Calculations on a C atom (in CH3; bonded to 3 H, and to Si of the surface) of reacted InMe3 (split into C2H6ClIn (with Cl from the slab, with no bond to the surface) and CH3 (on Si)) on chlorine-passivated Si(111) surface with one Cl per outermost Si atom (adsorbed at a surface density of 0.87 × 10¹⁴ per cm²) with r2SCAN+rVV10 (remark: other products may be lower) yield a bond length C-H of 1.09 Å, a bond length C-Si (to the surface) of 1.88 Å and a height above the adsorbate-free surface's top heavy atom of -0.1 Å.
Calculations on the reaction Mo(PhEt)2* → Mo(PhEt)* + PhEt* on Mo(110) precovered with 4.6 H per nm² (1.75 nm² cell, PhEt: ethylbenzene) with harmonic transition-state theory on optB88-vdW//rev-vdW-DF2 (remark: the same calculation in rev-vdW-DF2 missed its lab check on clean surfaces' barriers; the path may rise further; any barrier to entering the layer is left out; only an estimate, as no saddle converged; may be too fast, as any rise to the separated fragments isn't counted) yield a log10 of the reaction probability per collision from the gas (300 °C, if the layer doesn't block it) of 0.0.
With r2SCAN molecular dynamics, we obtain for the recoil ejection of N from the surface of bare (10-10)-oriented AlN surface (kick 50° from the outward normal at a random open azimuth to the N atom, which has 3 N-Al bonds to the surface and is outermost, 0.93 nm² cell at 0 K, one trajectory after a recoil of 10.58 eV) a magnetic moment within the N's atomic spheres (at 7.17 fs) of 0.00 μB, a magnetic moment within the N's atomic spheres (at 14.41 fs) of 0.20 μB, a magnetic moment within the N's atomic spheres (at 24.37 fs) of 1.31 μB, a magnetic moment within the N's atomic spheres (at 34.81 fs) of 1.53 μB, a magnetic moment within the N's atomic spheres (at 49.42 fs) of 1.70 μB and a magnetic moment within the N's atomic spheres (at 66.58 fs) of 1.78 μB.
With optB88-vdW//rev-vdW-DF2, we obtain for CHCHCH bound to the silicon-terminated (10-11) face of hexagonal-phase MoSi2 (remark: the same calculation in rev-vdW-DF2 missed its lab check) a formation energy (against CH4(g) and H2(g)) of 2.32 eV.